Computed values

At the rev-vdW-DF2 level, the reaction Ru(EtCp)(dmpd)* → Ru(dmpd)* + (EtCp)* on Ru(0001) precovered with 3.8 NH per nm² (1.59 nm² cell, dmpd: 2,4-dimethylpentadienyl) (remark: the saddle is mainly another motion than the bond's breaking) shows a Ru-C separation at the saddle point for the dissociating bond of 2.13 Å, a ν‡ (magnitude of the imaginary frequency, fixed slab) of 48 cm-1, a q_Bader(ads) at the TS of -0.28 e and a ZPE difference between transition state and initial state of -0.11 eV.